RPBE//rev-vdW-DF2 gives Br-precovered Mo(321) (7.2 Br per nm²) with adsorbed NH3 (1.11 nm² cell) (remark: the same calculation in rev-vdW-DF2 missed its lab check on clean surfaces) an E_ads (negative if bound) of -0.40 eV and an adsorption energy difference from the bare surface (positive if weaker) of 0.36 eV.
rev-vdW-DF2 gives N2H4 adsorbed on Rh(111) precovered with 9.9 F per nm² (1.01 nm² cell) (remark: this method missed its lab check on clean surfaces) an E_ads (negative if bound) of -3.67 eV and an adsorption energy difference from the bare surface (positive if weaker) of -2.10 eV.
optB88-vdW//rev-vdW-DF2 gives Cl-precovered Ru(0001) (5.9 Cl per nm²) with adsorbed H2O (1.02 nm² cell) (remark: the same calculation in rev-vdW-DF2 missed its lab check on clean surfaces) an E_ads (negative if bound) of -0.85 eV and an adsorption energy difference from the bare surface (positive if weaker) of -0.24 eV.
RPBE//rev-vdW-DF2 predicts that Al(C2H5)3* on acac-precovered Al3Sc(111) (mixed Al–Sc termination, 2.5 acac ligands/nm²) (2.03 nm² cell, acac: acetylacetonate) (remark: the same calculation in rev-vdW-DF2 missed its lab check on clean surfaces) has an E_ads (negative if bound) of 1.12 eV.
optB88-vdW//rev-vdW-DF2 predicts that SiCl4* on iPr-DAD-precovered Si-terminated CoSi2(111) (0.7 iPr-DAD per nm²) (1.49 nm² cell, iPr-dad: 1,4-diisopropyl-1,4-diazabutadiene) (remark: the same calculation in rev-vdW-DF2 missed its lab check on clean surfaces) has an E_ads (negative if bound) of -0.68 eV.
RPBE-D3//r2SCAN+rVV10 gives O3 adsorbed on GaN(0001) with 3/4 ML F (three F per four top Ga atoms) (coverage 0.95 per nm², intact) (remark: not checked against measurements; the gap nearly closes, so it's sensitive to the cell and method; the slab has an unscreened polarization field; a bond of the surface opens) an adsorption energy E_ads (negative = exothermic) of -0.37 eV.
HSE06-D3//r2SCAN+rVV10 gives BF3 on fluorinated r-SnO2(110) with terminal and bridging F densities of 4.7 and 4.7 nm⁻² (coverage 0.78 per nm², intact) (remark: not checked against measurements; depends on the slab's thickness) an adsorption energy E_ads (negative = exothermic) of -0.33 eV.
HSE06-D3//r2SCAN+rVV10 gives O2 adsorbed on Ge(100)-(2×1), with one SH and one H on each dimer, and every SH on the same side of the row (coverage 0.78 per nm², intact) (remark: not checked against measurements; at best metastable, as a reacted form is lower in r2SCAN+rVV10) an adsorption energy E_ads (negative = exothermic) of -0.09 eV.
rev-vdW-DF2 predicts that Si3H8 adsorbed on Si-terminated IrSi(011) (axes b < a < c) carrying 7.6 preadsorbed Si per nm² (1.57 nm² cell) (remark: this method missed its lab check on clean surfaces) has an E_ads (negative if bound) of -0.60 eV.